ZnSi2As2 in I4_1/amd by r2SCAN => density 4.24 g/cm³, energy above competing phases 48 meV/atom, cohesive energy 3.49 eV/atom
ZrTi2S6 in C2/m by r2SCAN, of the electrons alone, at long wavelengths => refractive index 3.458, birefringence 1.326